Calculated properties

crystal & space group & functional & result \\
\hline
Al$_{4}$As$_{5}$Ga$_{2}$P & No. 156 & r2SCAN meta-GGA & onset energy of strong light absorption (abs. coeff. 10/μm) 2.912 eV; spectral reflectance at 589 nm 29.43 %; n at 589 nm 3.369; k at 589 nm 0.089; n at 193 nm 1.476; k at 193 nm 2.861 \\
Rb2MoF6 (rubidium molybdenum fluoride) & P-3m1 & DFT (PBEsol) & spectral reflectance at 589 nm 5.982 %; n at 589 nm 1.647; k at 589 nm 0.000; n at 193 nm 1.512; k at 193 nm 0.833 \\